DFT results

crystal  case  functional  remark  density of states N(E) averaged over approximately E_F ± 0.2 eV [states/eV per atom]
ScNiAl2  (001) film, about 13 Å thick  SCAN+rVV10  doubtful: the average over energy may be far from the value at the Fermi level itself, and can even change the other way  0.507